Calculated properties

When the reaction O-H* + HfCl4 → O-HfCl3* + HCl at a full inhibitor layer of butyl(dimethylamino)dimethylsilane (bound by SiMe2(nBu)(NMe2) + H* → SiC6H15* + C2H7N; 2.1 per nm²) on amorphous SiO₂ surface bearing 4.1 OH groups per nm² (A = 1.45 nm² per cell) is calculated with r²SCAN+rVV10 (remark: not checked against measurements; an unconfirmed saddle; one patch of a glass that a learned potential made; the slab has a lower form), the transition-state energy (relative to the separated reactants) is 0.06 eV, the activation barrier (from the adsorbed state) is 0.86 eV and the shift of the transition-state energy by the inhibitor (inhibited less uninhibited surface, each at its best site) is 0.79 eV.
We ran HSE06 (partly with r²SCAN force constants) + T-matrix and Boltzmann transport on F on As's site in cubic BAs in F-43m (charge +1, 1 unpaired electron, F relaxed off the site, no free-carrier scattering) (remark: the same calculation in r2SCAN missed its lab check on dopants that give free carriers; leaves out scattering by the defect's spin or reorientation; from a small supercell, whose images affect the defect strongly) and found that its threshold defect concentration (lowering the lattice thermal conductivity at 300 K by 10%) is 2.5e+17 cm⁻³ and its threshold defect concentration (lowering the lattice thermal conductivity at 300 K by 50%) is 2.5e+18 cm⁻³.
We ran ωB97M-V//r²SCAN+rVV10 on the reaction C5H9O2* + H* → tBuCOOH at a full inhibitor layer of pivalic acid (bound by tBuCOOH + OH* → C5H9O2* + H2O; 3.3 per nm²) on amorphous HfO₂ surface bearing 6.7 OH groups per nm² (A = 1.19 nm² per cell) (remark: r2SCAN+rVV10 missed its lab check on layers' densities and losses; from a constrained structure, not a true saddle; one patch of a glass that a learned potential made) and found that its activation barrier is 0.95 eV.
When the gas-phase reaction Al(N(CH3)2)(CH3)2 → AlH(CH3)2 + CH3NCH2 is calculated with ωB97M-V//PBE0-D3(BJ) (remark: this method missed its lab check), the reaction enthalpy at 298 K is 188.6 kJ/mol.
We ran HISS on a C dangling bond with three Si back bonds near the interface of SiO₂ on 4H-SiC{0001} polar faces (0.8 Å into the 4H-SiC from interface 2, the C face, (000-1), of 4H-SiC against SiO2, total charge 0, reaction: C• + H2 → C-H + H) (remark: one path at one site in one model; the same calculation in HSE06 missed its lab check) and found that its energy of the initial state relative to the neutral dangling bond alone and H2 in the gas is 0.03 eV, its energy of the transition state relative to the neutral dangling bond alone and H2 in the gas is 0.76 eV, its energy of the final state relative to the neutral dangling bond alone and H2 in the gas is 0.11 eV and its reaction energy from separated reactants to separated products is 0.08 eV.
When MoO2Cl2 adsorbed on a full inhibitor layer of thiophene (bound by thiophene → C4H4S*; 2.6 per nm²), less one molecule per cell, on bare molybdenum(110) (A = 1.54 nm² per cell) is calculated with r²SCAN+rVV10, the shortest distance from the molecule's O to the surface's Mo is 2.04 Å, the shortest distance from the molecule's Mo to the surface's Mo is 2.50 Å, the height of the precursor's Mo above the undisturbed layer's top heavy atom is -0.5 Å and the net Bader charge of the adsorbed molecule is -2.57 e.
We ran LAK on r²SCAN geometries on an In atom (neighbours O at 2.07, 2.07, 2.15, 2.16 and 2.29 Å; nearest metal Ga at 2.91 Å; 2.43 Å from the defect) at an O vacancy (charge +1; the missing O was bonded to 3 In; nearest metals In at 2.1 Å, In at 2.3 Å, In at 2.4 Å, Ga at 3.6 Å and Zn at 3.7 Å) in amorphous InGaZnO4 of low density (5.53 g/cm³) (remark: a learned potential made the glass; this form is never the stable one in HSE06) and found that its net s spin on the atom (in its PAW sphere) is 0.004 electrons, its net p spin on the atom (in its PAW sphere) is 0.001 electrons and its net d spin on the atom (in its PAW sphere) is 0.002 electrons.
When a periodically ordered alloy containing 1 C_Si per 32 Si lattice sites in silicon (Si) in #227 (neutral Si₃₁C supercell, space group I4̄3m, uniaxial tension along [111], all other stress components relaxed) is calculated with DFT (PBEsol) (remark: not checked against measurements; earlier instabilities weren't tested; the crystal gives way abruptly), the ideal tensile strength (first peak of the true stress) is 19.3 GPa and the engineering tensile strain at the peak stress is 14.4 %.
When a 4 ML MoS₂ film with an AbA-CaC-AbA-BcB stacking pattern (stacking written from the bottom layer up, anion sites capitalized) is calculated with r²SCAN+rVV10, the spacing between the facing atomic planes of layers 1 and 2 (from the bottom) is 3.103 Å, the spacing between the facing atomic planes of layers 2 and 3 (from the bottom) is 3.096 Å and the spacing between the facing atomic planes of layers 3 and 4 (from the bottom) is 3.103 Å.
We ran r²SCAN+rVV10 on the reaction Cl* + H* → HCl(g) (recombinative desorption) at the two atoms of one dimer (Si-Cl and Si-H) on otherwise H-terminated Si₀.₇₅Ge₀.₂₅(001)-(2×1) (A = 2.41 nm² per surface cell) (remark: one random arrangement of the alloy) and found that its zero-point correction to the reaction energy (to the separated products) is -0.08 eV.
When the reaction Co(CH2CHCH2)(CO)3* → Co(CH2CHCH)(CO)3* + H* on Co/Si-terminated CoSi(100) is calculated with r²SCAN+rVV10//rev-vdW-DF2 (remark: the same calculation in rev-vdW-DF2 missed its lab check; the energy of spin polarization is rev-vdW-DF2's; the slab's lower magnetic state isn't used), the activation barrier from the adsorbed reactant is 0.59 eV and the energy of the transition state relative to the gas-phase reactant is -1.76 eV.
When the elementary step CH₃C(CH₂)(CH₃)N* + * → CH₃C(CH₃)N* + CH₂* on Si-terminated TaSi₂(101̄2) is calculated with harmonic transition-state theory on RPBE//rev-vdW-DF2 (remark: the surface itself rearranges; the barrier may be far too high, as the path may not begin at the reactant's lowest pose), the log10 of the backward rate constant in s⁻¹ (300 °C, per site at unit coverages) is 1.9.
When a neutral C vacancy defect (Vac_C) in niobium monocarbide (NbC) in #225 is calculated with RPBE on r²SCAN geometries (remark: not checked against measurements; the ideal crystal is unstable in this method), the formation energy (against diamond) is -0.15 eV.
We ran rev-vdW-DF2 on AlMeCl2 adsorbed on Ir(111), with a quarter layer of O in fcc hollows (2×2) (coverage 0.98 per nm², intact) (remark: not checked against measurements; counts from the monomer, though the vapour can be largely dimers; at best metastable, as a reacted form is lower in r2SCAN+rVV10) and found that its adsorption energy (negative if bound) is -1.93 eV.
We ran r²SCAN+rVV10 on an anatase cell of 16 TiO₂ units in which fluorine replaces 4 of the oxygen atoms and 1 titanium atom is missing (most stable of the configurations tested, unstressed, C2 space group, axes in the ideal anatase setting with a ≤ b) (remark: this method missed its lab check) and found that its soft-mode frequency along a is 260 cm-1, its soft-mode frequency along b is 260 cm-1, its soft-mode frequency along c is 330 cm-1, its soft-mode share of the ionic permittivity along a is 0.17, its soft-mode share of the ionic permittivity along b is 0.17 and its soft-mode share of the ionic permittivity along c is 0.26.
When the gas-phase dissociation HfCl(OMe)3⁺ → HfCl(OMe)2⁺ + OCH3 is calculated with ωB97M-V//ωB97X-D3(BJ) (remark: not checked against measurements), the dissociation energy at 0 K is 2.07 eV.